First-principles data

We ran r2SCAN meta-GGA on a Ga atom (bonded to 4 O; to 5 O without the defect; 2.31 Å from the defect) at an O vacancy holding one H (charge -1; as H on metal; the missing O was bonded to 1 In, 1 Ga and 1 Zn; nearest metals Zn at 1.6 Å, In at 2.0 Å, Ga at 2.5 Å, Zn at 3.1 Å and Zn at 3.5 Å) in amorphous InGaZnO4 quenched at 270 K/ps (remark: such values missed their lab check; a learned potential made the glass; it may ionize in a larger cell; metals trap two of the electrons, and in HSE06 such forms are almost never as stable as charge +1; includes a lasting rearrangement of the glass) and found that its ⁷¹Ga quadrupole coupling constant (C_Q) is 25.8 MHz and its asymmetry parameter η of the electric field gradient tensor is 0.53.